YCuAl5 (P4/mmm) was studied in PBEsol, where its elastic stiffness c33 equals 164.3 GPa, its elastic stiffness c44 equals 33.42 GPa, its isotropic Poisson ratio (VRH) equals 0.264, its longitudinal sound velocity vl (polycrystalline) equals 6.186 km s⁻¹, its isotropic aggregate VS equals 3.505 km s⁻¹ and its Debye temperature from elastic constants equals 446.9 K.